Crystal & Space group & Functional & Remark & Heat of formation [eV atom⁻¹] & experimental value \\
\hline
ordered Hg$_{0.6}$Zn$_{0.4}$Te & Imm2 & PET-MAD-S 1.6 (machine-learned potential) & - & -0.36 & - \\
ordered Ba$_{2}$Mg$_{1.5}$Zn$_{0.5}$Al & Cm & HSE & - & -0.12 & - \\
CsZnAs & P-6m2 & HSE & - & -0.52 & - \\
ZrMo$_{3}$Ga$_{2}$C$_{2}$ & P3m1 & GGA-PBEsol & - & -0.36 & - \\
SrCdF$_{4}$ & Cmc2$_{1}$ & SevenNet-l3i5 (machine-learned potential) & - & -3.05 & - \\
SnBi2Te4 & R-3m & rVV10 & - & -0.25 & formation enthalpy = -170.5 kJ/mol (298 K, EMF) \\
PtRu$_{3}$ & Pm-3m & PET-OMat-S (machine-learned potential) & - & 0.07 & - \\
ordered CaIn$_{1.5}$Ga$_{0.5}$Te$_{4}$ & Pm & PET-OMat-S (machine-learned potential) & - & -0.67 & - \\
HfZnNiAl & P6$_{3}$mc & SOGGA & - & -0.47 & - \\
Ca$_{3}$MgPAsI$_{2}$ & Pm & r2SCAN+rVV10 & - & -1.58 & - \\
MgCdGe2P4 & I-4 & r²SCAN & - & -0.28 & - \\
CdZn$_{5}$S$_{3}$Te$_{3}$ & P3m1 & LDA & doubtful: it includes the strain energy of another functional's geometry & -0.51 & - \\
PbSiO$_{4}$ & C222$_{1}$ & GGA-PBEsol & - & -1.71 & - \\
ordered Sc$_{0.5}$In$_{0.5}$N & P4/nmm & vdW-DF & doubtful: it includes the strain energy of another functional's geometry & -0.95 & - \\
Sr$_{3}$PBr$_{3}$ & Pm-3m & HSE & - & -2.02 & - \\
lithium thioindate & R-3m & MACE-MPA-0+D3(BJ) (machine-learned potential) & - & -1.04 & - \\
ordered Na$_{1.5}$Li$_{0.5}$Te & P-4m2 & GGA-PBEsol & - & -0.90 & - \\
CsRbCaCl$_{4}$ & I4mm & GGA-PBEsol & - & -2.24 & - \\
TaZrN$_{2}$ & Pmc2$_{1}$ & OFR2 & - & -1.22 & - \\
ordered Cd$_{0.5}$Hg$_{0.25}$Zn$_{0.25}$Te & R3m & r²SCAN & - & -0.46 & - \\
ordered Sc$_{0.5}$In$_{0.25}$Ga$_{0.25}$N & Cmmm & TPSS & doubtful: it includes the strain energy of another functional's geometry & -0.91 & - \\
Hf$_{3}$TaC$_{4}$ & Cmmm & r²SCAN & - & -1.08 & - \\
TaPt & P4/nmm & GGA-PBEsol & - & -0.62 & - \\
Cd2Zn3S3Te2 & R3m & LDA & doubtful: it includes the strain energy of another functional's geometry & -0.53 & - \\